Simulation summary

HSE06 predicts that SnSi3CGe3 (space group Amm2, no. 38) has a calculated bandgap of 0.00 eV.
r2SCAN gives NaBa2RuO6 (space group Fm-3m) a unit-cell parameter a of 8.248 angstrom, a calculated density of 5.857 g/cm^3, an average nearest-neighbour interatomic distance of 2.123 angstrom and a shortest nearest-neighbor distance of 1.878 angstrom.
WC predicts that a neutral O-site vacancy (V_{O}) (site 3 of 8) in ordered Hf0.5Ti0.5SiO4 (space group Cm, no. 8) (36-atom supercell) has a total magnetization of the cell of 2 Bohr magnetons.
HSE06 predicts that a (10-10) slab of SrMgAl4 (space group P6/mmm, no. 191) (8.0 Å thick film) has a calculated bandgap of 0.00 eV.